Within r2SCAN, Ca₂ScPt₃Si₄ (calcium scandium platinum silicide) [P4̄m2, #115] is found to have a states at the Fermi level per eV per atom of its element (Ca 3d) of 0.26, a states at the Fermi level per eV per atom of its element (Sc 3d) of 0.73, a states at the Fermi level per eV per atom of its element (Pt 5d) of 0.29 and a states at the Fermi level per eV per atom of its element (Si 3p) of 0.45.
Within r2SCAN, ScMn₄As₂ (scandium manganese arsenide) [P4₂/mnm, #136] is found to have a quadrupole coupling size (Mn) of 38.7 MHz, a highest NQR line (Mn) of 11.6 MHz, a field gradient Vzz (As) of 3.86 ×10²¹ V/m², a field gradient's asymmetry (As) of 0.09, a quadrupole coupling size (As) of 29.0 MHz and a highest NQR line (As) of 14.5 MHz.
Within r2SCAN, Cu2TiIn [P63/mmc] is found to have a unscreened plasma energy of free electrons of 3.03 eV, a least unscreened plasma energy over polarisations of 2.77 eV, a lowest plasmon of 13.05 eV, a sunlight absorbed by an opaque piece of 48 %, a daylight through a 10 nm film of 23 % and a width of hyperbolic range of 0.00 eV.
Within r²SCAN+rVV10, RuOI₂ [Immm, #71] is found to have a field gradient Vzz (Ru) of -4.69 ×10²¹ V/m², a field gradient's asymmetry (Ru) of 0.47, a quadrupole coupling size (Ru) of 52.1 MHz, a highest NQR line (Ru) of 15.0 MHz, a field gradient Vzz (O) of 3.54 ×10²¹ V/m² and a field gradient's asymmetry (O) of 0.00.
Y8SbTe4Se3 [R-3m] was studied in r²SCAN+rVV10, where its interband ε2 (0.5 eV) equals 44, its interband ε2 (0.75 eV) equals 15, its interband ε2 (1 eV) equals 11, its interband ε2 (1.25 eV) equals 17, its interband ε2 (1.5 eV) equals 11 and its interband ε2 (2 eV) equals 5.6.
Within r²SCAN+rVV10 shifted to the HSE06 gap, CuMoTeO₆ [P4̄2₁m, #113] is found to have a refractive index at 589 nm (across c) of 2.45 and a refractive index at 589 nm (along c) of 2.12.
FeNi₁₄P (iron nickel phosphide) [P4/mmm, #123] was studied in r2SCAN, where its energy of formation equals -0.07 eV/atom.
RbMnPu₂Se₄ (rubidium manganese plutonium selenide) [Cmcm, #63] was studied in r²SCAN+rVV10, where its site moments (Mn) equals -4.08 μB and its site moments (Pu) equals 5.01 μB.